First-principles data

Task: estimate the r²SCAN+rVV10 result for H2 adsorbed on product state of O-H* + Mo(PhEt)2 → O-Mo(PhEt)(PhEt·H)* on a-Ta2O5 at 4.7 OH nm⁻² (A = 1.27 nm² per cell) (remark: includes a rearrangement of the surface; one patch of a glass that a learned potential made; the precursor's own reaction is doubtful; the slab has a lower form).
Answer: shortest distance from the molecule's H to the surface's O 2.50 angstrom and Q_Bader(adsorbate) 0.00 e

Q: What does r²SCAN+rVV10 give for H2O adsorbed on a full inhibitor layer of butanal (bound by butanal → C4H7O* + ½ H2; 5.4 per nm²) on bare Pt(111) slab (A = 1.67 nm² per cell)?
A: The shortest distance from the molecule's H to the surface's O is 1.84 angstrom and the Q_Bader(adsorbate) is -0.01 e.

Task: estimate the r²SCAN+rVV10 result for dicarbonyl(cyclopentadienyl)cobalt adsorbed on a full inhibitor layer of bis(dimethylamino)dimethylsilane (bound by SiMe2(NMe2)2 + H* → SiC4H12N* + C2H7N; 2.1 per nm²), less one molecule per cell, on amorphous SiO2 with 4.1 OH per nm² (1.45 nm² cell) (remark: one patch of a glass that a learned potential made; the reference layer relaxed to a lower form; the slab has a lower form).
Answer: shortest distance from the molecule's H to the surface's O 2.38 angstrom, Co height of the precursor above the pristine layer's top heavy atom -0.6 angstrom and Q_Bader(adsorbate) 0.00 e

Task: estimate the r²SCAN+rVV10 result for H2O adsorbed on a full inhibitor layer of HCOOH (bound by HCOOH → CHO2* + ½ H2; 7.4 per nm²) on bare W(110) (1.48 nm² cell).
Answer: shortest distance from the molecule's H to the surface's O 1.98 angstrom and Q_Bader(adsorbate) -0.01 e